{"formula": "Ag1 Br4 Hg1 Tl1", "sg": "P21/m, No. 11", "xc": "r2SCAN+rVV10", "calculated least direct gap with spin-orbit coupling [eV]": 2.16}
{"formula": "TlBa2SbS5", "sg": "Cmc21", "xc": "r2SCAN+rVV10", "calculated least direct gap with spin-orbit coupling [eV]": 1.06}
{"formula": "Bi1 Cl6 In1 Na2", "sg": "R3, No. 146", "xc": "r2SCAN+rVV10", "calculated least direct gap with spin-orbit coupling [eV]": 2.23}
{"formula": "Cs2(HTe)(SeH)", "sg": "Pm", "xc": "r2SCAN+rVV10", "calculated least direct gap with spin-orbit coupling [eV]": 2.69}
{"formula": "Cs2 F1 I1", "sg": "P4/nmm, No. 129", "xc": "r2SCAN+rVV10", "calculated least direct gap with spin-orbit coupling [eV]": 4.29}
{"formula": "K3TaTeSe3", "sg": "R3m", "xc": "r2SCAN+rVV10", "calculated least direct gap with spin-orbit coupling [eV]": 2.08}
{"formula": "Ga2 S1 Se1 Te1", "sg": "Cc, No. 9", "xc": "r2SCAN+rVV10", "calculated least direct gap with spin-orbit coupling [eV]": 1.74}
{"formula": "Cd1 F9 Mg2 Tl3", "sg": "P-3m1, No. 164", "xc": "DFT (r2SCAN)", "calculated least direct gap with spin-orbit coupling [eV]": 4.20}